Simulation summary

r2SCAN run on ScAuAl in Pnma finished: colour parameter L* = 76, a* = 0.00, yellowness (b*) = 5, C* value in CIELAB color space = 5
r2SCAN+rVV10 shifted to the HSE06 gap run on Ag2Hg2US6 in C2/m finished: refractive index at 589 nm for light polarized along b = 2.18, refractive index at 589 nm for light polarized at 49° to a = 3.05, n (λ = 589 nm, E at 37° to c) = 3.35
r2SCAN run on La2Pt3 in Cmce finished: colour parameter L* = 74, a* = 0.00, yellowness (b*) = -1, C* value in CIELAB color space = 1
r2SCAN+rVV10 run on Rb5AuSb2 in R-3m finished: energy above hull (E_hull) = 0.0 meV per atom, crystal binding energy relative to isolated atoms = 2.26 eV per atom, mass density = 4.53 g/cm3, spin-orbit-corrected formation energy per atom = -0.567 eV per atom